Computed values

β-trisilicon tetranitride, germanium on the nitrogen site, 3-fold Si-coordinated N site, mean distance 1.74 Å, total magnetic moment 1 μB for q = -2 and 0 μB for q = -3 by HISS + one-dimensional multiphonon theory with HSE06 coupling (remark: it has rearranged away from the named sites; one charge is never the lowest (negative U); the repulsion is overstated; such values missed their lab check badly, and real capture can be far faster) → direct multiphonon capture cross-section at 300 K (electron capture at charge -2) 1.1e-20 cm²
hafnium(IV) oxide (Pca2_1, No. 29), oxygen-site vacancy, 4-fold Hf-coordinated O site, mean distance 2.18 Å, total magnetic moment 0 μB for q = 0 and 1 μB for q = -1 by HISS + one-dimensional multiphonon theory with HSE06 coupling (remark: from an extrapolated curve; such values missed their lab check badly, and real capture can be far faster) → direct multiphonon capture cross-section at 300 K (electron capture at charge 0) 9.8e-15 cm²
4H-SiC (P63mc), vacancy of C, on the quasi-cubic site of C, net spin 0 μB at charge +2 and 1 μB at charge +1 by r²SCAN + one-dimensional multiphonon theory with HSE06 coupling (remark: from an extrapolated curve; other routes probably dominate; such values missed their lab check badly, and real capture can be far faster) → direct multiphonon capture cross-section at 300 K (electron capture at charge +2) 1.5e-18 cm²
diamond cubic Si (Fd-3m), As on Si's site next to C on Si's site, net spin 1 μB at charge 0 and 0 μB at charge -1 by HSE06 + one-dimensional multiphonon theory (remark: the pair isn't bound at some charges; such values missed their lab check badly, and real capture can be far faster) → direct multiphonon capture cross-section at 300 K (electron capture at charge 0) 1.3e-14 cm², direct multiphonon capture cross-section at 150 K (electron capture at charge 0) 1.7e-14 cm², direct multiphonon capture cross-section at 450 K (electron capture at charge 0) 1.1e-14 cm², direct multiphonon capture coefficient at 300 K (electron capture at charge 0) 2.8e-07 cm³/s, activation energy of the capture cross-section near 300 K (electron capture at charge 0) -0.01 eV
α-quartz silicon(IV) oxide (P3_221, No. 154), potassium at an interstitial site, spin state with total moment 1 μB for defect charge 0 and 0 μB for defect charge -1, metastable form of the defect at charge 0 by r²SCAN + one-dimensional multiphonon theory with HSE06 coupling (remark: one charge is never the lowest (negative U); other routes probably dominate; such values missed their lab check badly, and real capture can be far faster) → direct multiphonon capture cross-section at 300 K (hole capture at charge -1) 2.1e-21 cm²
zinc-blende Si0.5Ge0.5 (F-43m, No. 216), hydrogen at an interstitial site, ordered alloy, total magnetic moment 1 μB for q = 0 and 0 μB for q = -1 by HSE06 + one-dimensional multiphonon theory (remark: one charge is never the lowest (negative U); from an extrapolated curve; near or past the s-wave limit, so it only shows fast capture; depends on where the coupling is taken; such values missed their lab check badly, and real capture can be far faster) → direct multiphonon capture cross-section at 300 K (hole capture at charge -1) 3.2e-13 cm², direct multiphonon capture cross-section at 150 K (hole capture at charge -1) 4.8e-13 cm², direct multiphonon capture cross-section at 450 K (hole capture at charge -1) 2.3e-13 cm², direct multiphonon capture coefficient at 300 K (hole capture at charge -1) 5.4e-06 cm³/s, activation energy of the capture cross-section near 300 K (hole capture at charge -1) -0.02 eV
wurtzite GaN (P63mc), Si on Ga's site next to a vacancy of N, net spin 1 μB at charge +1 and 0 μB at charge 0 by HISS + one-dimensional multiphonon theory with HSE06 coupling (remark: the pair isn't bound at some charges; other routes probably dominate; such values missed their lab check badly, and real capture can be far faster) → direct multiphonon capture cross-section at 300 K (electron capture at charge +1) 9.2e-16 cm²
monoclinic gallium sesquioxide, carbon on the oxygen site, on O bonded to 3 Ga at 1.91 Å on average, magnetization 1 μB per cell at charge +3 and 0 μB per cell at charge +2, not the lowest-energy form at charge +2 by r²SCAN + one-dimensional multiphonon theory with HSE06 coupling (remark: it has rearranged away from the named sites; one charge is never the lowest (negative U); a lower electronic state was found; near or past the s-wave limit, so it only shows fast capture; such values missed their lab check badly, and real capture can be far faster) → direct multiphonon capture cross-section at 300 K (electron capture at charge +3) 9.9e-13 cm²
corundum (aluminum(III) oxide), palladium on the aluminum site, net magnetization 2 μB (q = -1), 1 μB (q = -2) by HSE06 + one-dimensional multiphonon theory (remark: from an extrapolated curve; such values missed their lab check badly, and real capture can be far faster) → direct multiphonon capture cross-section at 300 K (electron capture at charge -1) 2.6e-19 cm², direct multiphonon capture cross-section at 150 K (electron capture at charge -1) 4.2e-20 cm², direct multiphonon capture cross-section at 450 K (electron capture at charge -1) 7.7e-19 cm², direct multiphonon capture coefficient at 300 K (electron capture at charge -1) 4.9e-12 cm³/s, activation energy of the capture cross-section near 300 K (electron capture at charge -1) 0.07 eV
indium gallium zinc oxide (P2/m, No. 10), iron on the gallium site, cation-ordered cell, M = 4 μB at charge +1, M = 5 μB at charge 0 by r²SCAN + one-dimensional multiphonon theory with HSE06 coupling (remark: from an extrapolated curve; other routes probably dominate; such values missed their lab check badly, and real capture can be far faster) → direct multiphonon capture cross-section at 300 K (hole capture at charge 0) 1.1e-17 cm²